First-principles data

Within RPBE//r²SCAN+rVV10, the reaction CF3C2H4SH → C3H4F3S* + H* (by C-H scission) on clean (0001) surface of ruthenium (A = 1.01 nm² per cell) (remark: not checked against measurements) is found to have an E(adsorbed products) − E(separated reactants), with the surface annealed of -0.57 eV.
the conversion of adsorbed CHCHCHO and adsorbed oxygen into adsorbed CHCHCO and adsorbed OH on Cu(111) was studied in RPBE//rev-vdW-DF2 (remark: not checked against measurements), where its surface reaction energy ΔE, each adsorbate in its own cell equals -0.05 eV.
The reaction O-H* + TiI4 → O-TiI3* + HI on methylated amorphous SiO₂ with 2.8 Si-CH₃/nm² and 1.4 OH/nm² (model of SiOCH) (A = 1.45 nm² per cell) was studied in HSE06-D3(BJ)//r²SCAN+rVV10 (remark: not checked against measurements; one patch of a glass that a learned potential made; the slab may have a lower form), where its ΔE, separated reactants → adsorbed products equals -1.03 eV, its ΔE_rxn (separated reactants → separated products) equals -0.72 eV and its reaction energy for desorption of the gaseous product equals 0.31 eV.
Within RPBE//rev-vdW-DF2, the conversion of adsorbed CH₃N(CH)CH₂CN(CH₃)CH₃ and adsorbed oxygen into adsorbed CH₃N(C)CH₂CN(CH₃)CH₃ and adsorbed OH on Ni(111) (remark: not checked against measurements) is found to have a surface reaction energy ΔE, each adsorbate in its own cell of -0.39 eV.
Within optB88-vdW//rev-vdW-DF2, NH* dissociation to H* and N* on the Al-terminated Al₃Ta(110) surface (remark: not checked against measurements) is found to have a surface reaction energy ΔE, each adsorbate in its own cell of 0.91 eV.
The reaction [C4H9S]* + ZrCl4 → Cl* + [C4H9S]ZrCl3* at a full inhibitor layer of butanethiol (bound by BuSH → C4H9S* + ½ H2; 5.6 per nm²), less one molecule per cell, on pristine (100) surface of TiN (A = 1.78 nm² per cell) was studied in rev-vdW-DF2//r²SCAN+rVV10 (remark: not checked against measurements; other bonds change too; the reference layer relaxed to a lower form), where its ΔE_rxn (separated reactants → separated products) equals 0.84 eV.
Within RPBE//rev-vdW-DF2, surface decomposition of CH₃NHCH₂* to CH₃NHCH* + H* on the Si termination of CoSi₂(111) (remark: not checked against measurements) is found to have a surface reaction energy ΔE, each adsorbate in its own cell of 0.15 eV.
Within rev-vdW-DF2//r²SCAN+rVV10, the reaction [C6H4N3]* + MoCl5 → Cl* + [C6H4N3]MoCl4 at a full inhibitor layer of benzotriazole (bound by benzotriazole + OH* → C6H4N3* + H2O; 3.6 per nm²) on non-crystalline Al₂O₃ with 7.2 surface OH groups per square nanometer (A = 1.11 nm² per cell) (remark: not checked against measurements; one patch of a glass that a learned potential made; the slab has a lower form) is found to have a ΔE_rxn (separated reactants → separated products) of 0.62 eV.
CH₂C* dissociation to CHC* + H* on O/Ir(111) with 7.8 O atoms/nm² (in-plane cell area 1.03 nm²) was studied in r²SCAN+rVV10//rev-vdW-DF2 (remark: not checked against measurements), where its surface reaction energy ΔE, each adsorbate in its own cell equals 1.21 eV.
Within RPBE//rev-vdW-DF2, splitting of chemisorbed HCHO into adsorbed CH₂ and an oxygen adatom on Si-terminated C54-type TiSi₂(111) (remark: not checked against measurements) is found to have a surface reaction energy ΔE, each adsorbate in its own cell of -0.97 eV.
Within rev-vdW-DF2//r²SCAN+rVV10, the reaction MoCl5 → MoCl4* + Cl* on clean (110) surface of molybdenum (A = 1.12 nm² per cell) (remark: not checked against measurements) is found to have a ΔE, separated reactants → adsorbed products of -6.98 eV.
Within r²SCAN+rVV10//rev-vdW-DF2, NH* + O* → OH* + N* on the Ni-terminated δ-Ni₂Si(100) surface (b < a < c) (remark: not checked against measurements) is found to have a surface reaction energy ΔE, each adsorbate in its own cell of 0.40 eV.
Within RPBE//rev-vdW-DF2, the reaction cyclo[CH(O)CH2CH2CHCHCH2CH2CH]* → cod* + O* on Rh(111) (cod: 1,5-cyclooctadiene) (remark: not checked against measurements) is found to have a surface reaction energy ΔE, each adsorbate in its own cell of -0.54 eV.
The reaction Si-CH3 + H2S → Si-SH + CH4 of one molecule with one Si-CH3 bond in OSG network (SiCOH) of composition Si₂₇C₁₈O₄₅H₅₄ with 1.5 silicon atoms per CH3 group (at one 1.84 Å Si–C linkage selected for a low-energy saddle point, target Si bonded to 3 O and 1 C, leaving C to 3 H and 1 Si, with Si–C–X angles of 109°, 112° and 112°) was studied in PBE0-D3(BJ) on r²SCAN+rVV10 geometries (remark: the same calculation in r2SCAN+rVV10 missed its lab check on reaction energies; the glass is a bond-switching model), where its reaction energy (relative to the gas-phase molecule and pristine glass, by-product in the gas phase, negative if exothermic) equals -0.74 eV.
Within HSE06-D3(BJ)//r²SCAN+rVV10, the reaction O-H* + SiMe3(OEt) → O-SiMe3* + EtOH (first ligand exchange) on hydroxylated (-111) surface of monoclinic HfO₂, bearing 2.3 terminal and 2.3 bridging OH groups per square nanometre (A = 1.31 nm² per surface cell) (remark: not checked against measurements; other bonds change too) is found to have a ΔE_rxn from the separated reactants to the separated products of -0.50 eV, an E_rxn with the gaseous product still adsorbed, relative to the separated reactants of -1.35 eV and an energy cost of desorbing the gaseous product from the surface of 0.86 eV.
Within rev-vdW-DF2, the reaction AlHI* → AlH* + I* on Al/Sc-terminated Al3Sc(111) (remark: this method puts whole depositions too far uphill) is found to have a surface reaction energy ΔE, each adsorbate in its own cell of -0.14 eV.
Within RPBE//rev-vdW-DF2, the decomposition of adsorbed Al(N(CH₃)₂)F to surface-bound Al(N(CH₃)₂) and an adsorbed fluorine atom on the Al/Ir-terminated (110) surface of IrAl (remark: this method puts whole depositions too far uphill) is found to have a surface reaction energy ΔE, each adsorbate in its own cell of 0.85 eV.
Within optB88-vdW//r²SCAN+rVV10, the reaction Si-H* + Hf(MeCp)2Me(OMe) → Si-Hf(MeCp)2(OMe)* + CH4 (Hf(MeCp)2Me(OMe) = methoxo(methyl)bis(methylcyclopentadienyl)hafnium) on H-capped silicon (100)-(2×1) surface, one H on each atom of the dimers (A = 1.18 nm² per cell) (remark: not checked against measurements; the gaseous product is hardly bound there) is found to have a ΔE, separated reactants → adsorbed products of -0.76 eV.
the reaction between Al(C₂H₅)₃ and Co(tmeda)Cl₂ giving Al(C₂H₅)₃Cl and Co(tmeda)Cl on the Al/Co-terminated (110) facet of CoAl (all species adsorbed) (tmeda: tetramethylethylenediamine) was studied in RPBE//rev-vdW-DF2 (remark: this method puts whole depositions too far uphill; may include the slab's own magnetism), where its surface reaction energy ΔE, each adsorbate in its own cell equals 0.01 eV.
Within RPBE//rev-vdW-DF2, the dissociation of adsorbed CHNH into adsorbed CNH and H on Mo/Si-terminated tetragonal MoSi₂(110) (remark: not checked against measurements) is found to have a surface reaction energy ΔE, each adsorbate in its own cell of 0.89 eV.
Within RPBE//rev-vdW-DF2, the reaction RuCl(CO)* → Ru(CO)* + Cl* on Ru/Si-terminated CsCl-type RuSi(110) (remark: this method puts whole depositions too far uphill) is found to have a surface reaction energy ΔE, each adsorbate in its own cell of 0.76 eV.
Within optB88-vdW//r²SCAN+rVV10, the reaction N-H* + HfCl4 → N-HfCl3* + HCl at a full inhibitor layer of butylamine (bound by BuNH2 → C4H11N*; 1.7 per nm²) on amorphous Si₃N₄ surface with 4.3 NH₂ nm⁻² and 4.3 NH nm⁻² (A = 1.16 nm² per cell) (remark: not checked against measurements; its edge-sharing tetrahedra may be unusually reactive; one patch of a glass that a learned potential made; the slab has a lower form) is found to have a ΔE_rxn (separated reactants → separated products) of -1.22 eV.
Within r²SCAN+rVV10//rev-vdW-DF2, the reaction SiH₄* + Br* → SiH₃* + HBr* on Si-terminated Mo₃Si(110) (remark: not checked against measurements) is found to have a surface reaction energy ΔE, each adsorbate in its own cell of 1.09 eV.
The reaction PH3 → PH2* + H* on bare Si0.5Ge0.5(100), with buckled dimers (p(2×2)) (1.22 nm² cell) was studied in rev-vdW-DF2//r²SCAN+rVV10 (remark: not checked against measurements; one random arrangement of the alloy), where its ΔE, separated reactants → adsorbed products equals -1.35 eV.